Computed values

Crystal & Case & Method & Remark & 0 K thermochemical threshold energy [eV] \\
\hline
electron-impact cracking of CrCl$_{3}$ gas to CrCl$_{2}$⁺ + Cl + 2e⁻ & - & B2GP-PLYP-D3(BJ)//ωB97X-D3(BJ) & not checked against measurements & 12.52 \\
the gas-phase ion-pair formation e⁻ + AgCl(C2H4) → Ag(C2H4)⁺ + Cl⁻ + e⁻ & - & CCSD(T)//ωB97X-D3(BJ) & not checked against measurements & 6.75 \\
gas-phase dissociative ionization e⁻ + SnH2Et2 → SnH2Et⁺ + C2H5 + 2 e⁻ & - & ωB97M-V//ωB97X-D3(BJ) & not checked against measurements & 9.70 \\
electron-impact cracking of PbOF gas to PbO⁺ + F + 2e⁻ & - & r2SCAN-D4//ωB97X-D3(BJ) & not checked against measurements & 12.08 \\
the gas-phase ion-pair formation e⁻ + AgH → Ag⁺ + H⁻ + e⁻ & - & ωB97M-V//ωB97X-D3(BJ) & not checked against measurements & 8.87 \\
electron-impact ion-pair formation from gas-phase NiCl$_{2}$(NH$_{3}$) producing NiCl$_{2}$⁻ and NH$_{3}$⁺ & - & PBE0-D3(BJ)//ωB97X-D3(BJ) & not checked against measurements & 8.38 \\
dissociative (e,2e) reaction of gas-phase C$_{2}$F$_{5}$I leading to neutral C$_{2}$F$_{5}$ and the I⁺ ion & parent molecule: pentafluoroiodoethane & ωB97M-V//ωB97X-D3(BJ) & - & 12.51 \\
gas-phase dissociative ionization e⁻ + SnH3Et → SnH3⁺ + C2H5 + 2 e⁻ & - & B2GP-PLYP-D3(BJ)//ωB97X-D3(BJ) & not checked against measurements & 10.28 \\
CO⁺ + MoCl(CO) + 2e⁻ fragmentation channel of gas-phase MoCl(CO)$_{2}$ under electron impact & - & B2GP-PLYP-D3(BJ)//ωB97X-D3(BJ) & not checked against measurements; a ground state's spin is unsure & 15.47 \\
the gas-phase dissociative ionization e⁻ + BMe(NEt2) → BMe⁺ + NEt2 + 2 e⁻ & - & PBE0-D3(BJ)//ωB97X-D3(BJ) & not checked against measurements & 12.82 \\
the gas-phase dissociative ionization e⁻ + Ti(MeCp)Cl3 → Ti(MeCp)Cl2⁺ + Cl + 2 e⁻ & - & r2SCAN-D4//ωB97X-D3(BJ) & not checked against measurements & 11.26 \\
gas-phase ion-pair formation e⁻ + SiF3(OSiMe3) → SiF2(OSiMe3)⁺ (rearranged) + F⁻ + e⁻ & - & r2SCAN-D4//ωB97X-D3(BJ) & not checked against measurements & 9.63 \\
electron-impact cracking of SiF(OH)$_{2}$ gas to Si(OH)$_{2}$⁺ + F + 2e⁻ & - & ωB97M-V//ωB97X-D3(BJ) & not checked against measurements & 13.49 \\
gas-phase dissociative electron attachment e⁻ + GeMe3(NSi2H6) → GeMe3 + NSi2H6⁻ & - & ωB97M-V//ωB97X-D3(BJ) & not checked against measurements & 1.20 \\
gas-phase dissociative ionization e⁻ + CuCp(N2) → CuCp⁺ + N2 + 2 e⁻ & - & B2GP-PLYP-D3(BJ)//ωB97X-D3(BJ) & not checked against measurements & 8.81 \\
OH⁺ + Ru(OH) + 2e⁻ fragmentation channel of gas-phase Ru(OH)$_{2}$ under electron impact & - & B2GP-PLYP-D3(BJ)//ωB97X-D3(BJ) & not checked against measurements & 16.93 \\
gas-phase dissociative ionization e⁻ + Mo(allyl)(CO) → Mo(allyl)⁺ + CO + 2 e⁻ & - & B2GP-PLYP-D3(BJ)//ωB97X-D3(BJ) & not checked against measurements; a ground state's spin is unsure; spin-contaminated & 7.86 \\
gas-phase dissociative ionization e⁻ + W(tBu)F5 → WF5 + tBu⁺ + 2 e⁻ & - & r2SCAN-D4//ωB97X-D3(BJ) & not checked against measurements & 8.62 \\
gas-phase dissociative ionization e⁻ + GaMe2I → GaMeI⁺ + CH3 + 2 e⁻ & - & PBE0-D3(BJ)//ωB97X-D3(BJ) & not checked against measurements & 9.75 \\
gas-phase ion-pair formation e⁻ + Ir(MeCp) → Ir⁻ + MeCp⁺ + e⁻ & - & CCSD(T)//ωB97X-D3(BJ) & not checked against measurements; a ground state's spin is unsure & 9.44 \\
gas-phase dissociative electron attachment e⁻ + MoO2(OMe) → MoO(OMe)⁻ + O & - & B2GP-PLYP-D3(BJ)//ωB97X-D3(BJ) & not checked against measurements & 5.61 \\
the gas-phase ion-pair formation e⁻ + SiCl3(NH3) → SiCl2(NH3)⁺ + Cl⁻ + e⁻ & - & r2SCAN-D4//ωB97X-D3(BJ) & not checked against measurements & 6.52 \\
gas-phase dissociative ionization e⁻ + NsBu2 → CH3CH2CH(CH3)N⁺ (rearranged) + CH3CHCH2CH3 + 2 e⁻ & parent molecule: di-sec-butylaminyl radical & B2GP-PLYP-D3(BJ)//ωB97X-D3(BJ) & not checked against measurements & 9.26 \\
electron-impact cracking of PdOBr gas to PdBr⁺ + O + 2e⁻ & - & B2GP-PLYP-D3(BJ)//ωB97X-D3(BJ) & not checked against measurements & 11.62 \\